First-principles data

AlGaIn4N6 (Cm) by PBEsol (remark: doubtful: the gap is so narrow that the bands may be inverted) -> electron effective mass m* 0.04 m_e
high tridymite (silica), -0.8% uniaxial strain along [0001] by RPBE -> E_strained − E_unstrained 0.702 meV per atom, uniaxial tensile stress (negative in compression) -1.558 GPa
Zr2N2O (Cc) by PBEsol -> E_f -2.20 eV atom⁻¹
Cr2IBr5, sheet, +2% biaxial strain in its plane by PBE (remark: doubtful) -> ionization energy 6.14 eV